First-principles data

Q: What does rev-vdW-DF2 give for HCOO adsorbed on Mo(110) already carrying 2.9 (CH3)3CN adsorbates per square nanometre (1.75 nm² cell) (remark: this method missed its lab check on clean surfaces; the clean surface's cell may differ in width)?
A: The change in adsorption energy from the clean surface (positive if weaker) is 0.16 eV.

Task: estimate the RPBE//rev-vdW-DF2 result for (CH3)3CNH2 on Cp-precovered Ru(0001) (1.9 Cp/nm²) (1.59 nm² cell) (remark: the same calculation in rev-vdW-DF2 missed its lab check on clean surfaces; the clean surface's cell may differ in width).
Answer: change in adsorption energy from the clean surface (positive if weaker) 0.50 eV

Q: What does r2SCAN+rVV10//rev-vdW-DF2 give for Al(CH3)3 adsorbed on Rh(111) precovered with 1.3 acac per nm² (1.57 nm² cell, acac: acetylacetonate) (remark: the same calculation in rev-vdW-DF2 missed its lab check on clean surfaces; the slab's lower magnetic state isn't used; the clean surface's cell may differ in width)?
A: The change in adsorption energy from the clean surface (positive if weaker) is 0.07 eV.

Q: What does RPBE//rev-vdW-DF2 give for ScI3 on Al/Sc-terminated Al3Sc(111) with 5.2 preadsorbed C2H5 per nm² (1.16 nm² cell) (remark: the same calculation in rev-vdW-DF2 missed its lab check on clean surfaces; it binds differently on the clean surface)?
A: The change in adsorption energy from the clean surface (positive if weaker) is 1.98 eV.

Q: What does r2SCAN+rVV10//rev-vdW-DF2 give for Ni(CH2CHCH2)2 adsorbed on Al/Ni-terminated NiAl(110) precovered with 22.4 Ni per nm² (0.94 nm² cell) (remark: the same calculation in rev-vdW-DF2 missed its lab check on clean surfaces; the surface itself rearranges; may include the slab's own magnetism; the layer rearranges into a higher form than its reference, and a lower one may exist; an adsorbed state may be short-lived; it binds differently on the clean surface)?
A: The change in adsorption energy from the clean surface (positive if weaker) is -2.49 eV.

Q: What does optB88-vdW//rev-vdW-DF2 give for Ti(CH3)Cl3 adsorbed on Al-terminated γ-TiAl(110) precovered with 6.6 C2H5 per nm² (1.37 nm² cell) (remark: the same calculation in rev-vdW-DF2 missed its lab check on clean surfaces; the surface itself rearranges; an adsorbed state may be short-lived; may include a further rebuilding of the surface; it binds differently on the clean surface)?
A: The change in adsorption energy from the clean surface (positive if weaker) is 1.74 eV.

Task: estimate the r2SCAN+rVV10//rev-vdW-DF2 result for SiHI2 adsorbed on Si-terminated Mo3Si(110) precovered with 5.9 O per nm² (1.35 nm² cell) (remark: the same calculation in rev-vdW-DF2 missed its lab check on clean surfaces; the layer rearranges into a higher form than its reference, and a lower one may exist; an adsorbed state may be short-lived).
Answer: change in adsorption energy from the clean surface (positive if weaker) 0.18 eV

Task: estimate the r2SCAN+rVV10//rev-vdW-DF2 result for SiH2I2 on the Si-terminated (10-12) surface of TaSi2 precovered with 15.7 F/nm² (1.53 nm² cell) (remark: the same calculation in rev-vdW-DF2 missed its lab check on clean surfaces; the surface itself rearranges; it may split as it lands; an adsorbed state may be short-lived; the layer has a lower arrangement that the search missed; the search may have missed a lower arrangement of the layer; may include a further rebuilding of the surface; it binds differently on the clean surface).
Answer: change in adsorption energy from the clean surface (positive if weaker) 0.60 eV

Task: estimate the rev-vdW-DF2 result for SiH3Cl adsorbed on Si-terminated CoSi2(111) precovered with 5.4 Co per nm² (1.12 nm² cell) (remark: this method missed its lab check on clean surfaces; an adsorbed state may be short-lived; it may split as it lands; it binds differently on the clean surface).
Answer: change in adsorption energy from the clean surface (positive if weaker) -2.05 eV

Task: estimate the rev-vdW-DF2 result for SiH3SiH2 adsorbed on Ru/Si-terminated CsCl-type RuSi(110) precovered with 7.2 Cl per nm² (0.97 nm² cell) (remark: this method missed its lab check on clean surfaces; the surface itself rearranges; an adsorbate has partly split; a bond is so stretched that an adsorbate may be little more than its pieces; an adsorbed state may be short-lived; the clean surface was searched harder than the layer).
Answer: change in adsorption energy from the clean surface (positive if weaker) 1.15 eV

Task: estimate the RPBE//rev-vdW-DF2 result for SiH3N(CH3)2* on Si-terminated C54-TiSi2(111) precovered with 8.8 Si*/nm² (1.36 nm² cell) (remark: the same calculation in rev-vdW-DF2 missed its lab check on clean surfaces; an adsorbed state may be short-lived; it binds differently on the clean surface).
Answer: change in adsorption energy from the clean surface (positive if weaker) 0.21 eV

Task: estimate the r2SCAN+rVV10//rev-vdW-DF2 result for Al(CH3)2 on the Al-terminated CuAl2(001) slab (θ phase, initial I adatom density 6.8 per nm²) (1.46 nm² cell) (remark: the same calculation in rev-vdW-DF2 missed its lab check on clean surfaces; it binds differently on the clean surface).
Answer: change in adsorption energy from the clean surface (positive if weaker) -0.32 eV

Q: What does optB88-vdW//rev-vdW-DF2 give for SiH3 adsorbed on silicon-terminated IrSi(011) (lattice axes b < a < c) with a precoverage of 15.3 Si per nm² (1.57 nm² cell) (remark: the same calculation in rev-vdW-DF2 missed its lab check on clean surfaces; an adsorbed state may be short-lived; the layer is metastable)?
A: The change in adsorption energy from the clean surface (positive if weaker) is 0.35 eV.

Task: estimate the optB88-vdW//rev-vdW-DF2 result for adsorbed Ni(CH2CHCH2)2 on the Ni-terminated δ-phase Ni2Si(100) slab (lattice parameters b < a < c) with a preadsorbed CH3 coverage of 6.7 nm⁻² (1.05 nm² cell) (remark: the same calculation in rev-vdW-DF2 missed its lab check on clean surfaces; it binds differently on the clean surface).
Answer: change in adsorption energy from the clean surface (positive if weaker) 2.26 eV

Task: estimate the optB88-vdW//rev-vdW-DF2 result for AlCl3 on Al/Rh-terminated RhAl(110) with 3.0 preadsorbed PF3 per nm² (1.01 nm² cell) (remark: the same calculation in rev-vdW-DF2 missed its lab check on clean surfaces; it may split as it lands).
Answer: change in adsorption energy from the clean surface (positive if weaker) 0.00 eV

Q: What does r2SCAN+rVV10//rev-vdW-DF2 give for IrF6 on Al/Ir-terminated IrAl(110) with 6.8 preadsorbed CH3 per nm² (1.02 nm² cell) (remark: the same calculation in rev-vdW-DF2 missed its lab check on clean surfaces; an adsorbed state may be short-lived; the surface itself rearranges; it may split as it lands)?
A: The change in adsorption energy from the clean surface (positive if weaker) is 0.25 eV.